DFT results

formula & symmetry & theory & remark & magnetization M [μ_B/atom] \\
\hline
Al2SnSe4 & Cccm & PBEsol & - & 0.00 \\
Y$_3$Zr$_3$AuBi$_2$ & P$\bar{6}$2m & r2SCAN & the magnetic order is undecided & 0.00 \\
GaMo$_3$Se$_3$ & P$\bar{3}$ & r2SCAN & - & 0.00 \\
Zr$_2$Co & I4/mcm & r2SCAN & - & 0.00 \\
Nb$_3$S$_5$ & P4$_2$/n & r2SCAN & - & 0.00 \\
In$_3$GaAl$_4$As$_8$ & P$\bar{4}$ & r2SCAN & - & 0.00 \\
Tm$_6$ZnSb$_2$ & P$\bar{6}$2m & PBEsol & 4f moments left out; the magnetic order is undecided & 0.19 \\
Ti$_2$CoAl$_3$ & P6$_3$/mmc & r2SCAN & - & 0.46 \\
MgSn$_2$Te$_4$ & R$\bar{3}$m & r²SCAN+rVV10 & - & 0.00 \\
Li$_2$ThTe$_3$ & Fddd & r2SCAN & - & 0.00 \\
NaAlO$_2$ & Cm & r2SCAN & - & 0.00 \\
Hf$_2$ZrC$_3$ & Immm & r2SCAN & - & 0.00 \\
radium titanium nitride RaTiN2 & Cmce, No. 64 & r²SCAN+rVV10 & - & 0.00 \\
Mg$_2$Tc$_3$Ge & P6$_3$/mmc & PBEsol & - & 0.00 \\
KZr2BO2 & P-3m1 & r2SCAN & - & 0.00 \\
CsHf$_6$Zr$_3$N$_{12}$ & P$\bar{3}$1m & r2SCAN & - & 0.00 \\